Simulation summary

Ga2AlN2P (P3m1), Cd substituting for Al (3-fold site), 1 in 6; DFT-PBEsol; electronic density of states near the Fermi level (within about 0.4 eV) 0.063 states/eV per atom
WSSe (Cm, #8); DFT (LDA) (remark: doubtful: it includes the strain energy of another functional's geometry); formation energy -0.81 eV/atom
cobalt ferrite (CoFe2O4) (Fd-3m, #227); PW91; magnetic moment 0.71 μB/atom; vs measured: saturation moment per atom 0.529 μB (spinel)
manganese cobalt boride (MnCoB2) (Pmn21, #31), (100) surface plane, d_slab = 9.0 Å; DFT-PBEsol; electronic density of states near the Fermi level (within about 0.2 eV) 0.505 states/eV per atom; spin polarisation in the vicinity of the Fermi level -49.83 %; max. atomic spin moment ms 2.521 Bohr magnetons
Au-Zn compound AuZn (P63/mmc, #194), neutral gold-on-zinc antisite defect, gold-rich, 32 atoms/cell; WC (remark: doubtful: it includes the strain energy of another functional's geometry); defect formation enthalpy ΔHf 0.64 eV
Mg-Ag-Sn compound Mg2AgSn2 (I41/amd, #141), (001) surface plane, d_slab = 15.7 Å; DFT-PBEsol; mean nearest-neighbor separation 2.800 Å; height difference between the highest and lowest nuclei in the film 13.62 Å; shortest interatomic distance 2.740 Å
CSi2(100) slab (Imma, #74), d_slab = 7.7 Å; DFT-PBEsol; E_surf 1.35 J m⁻²
Co-Ag compound Co3Ag (Pm-3m, #221); DFT (LDA); magnetic moment 1.24 μB/atom